According to DFT-HSE06, MoRh2Cu [I4/mmm] has a lowest Γ-point phonon frequency excluding acoustic modes (imaginary reported as negative) of 154.0 cm⁻¹.
At the DFT (LDA) level, MnCo4Pd [P2/m] (remark: doubtful: it includes the strain energy of another functional's geometry) shows a formation energy from the elements of 0.20 eV per atom.
At the rMS-RPBEl level, GdTeCl [P4/nmm, #129] shows a harmonic mean of the directional hole effective masses of 0.307 m_e and a largest single-site spin moment (m_max) of 6.827 Bohr magnetons.
At the DFT-PBEsol level, Rb2TlInO4 [P2/m, #10] shows a relative permittivity εr (electronic contribution, averaged over directions) of 4.672 and a zero-frequency electronic refractive index (directional average) of 2.162.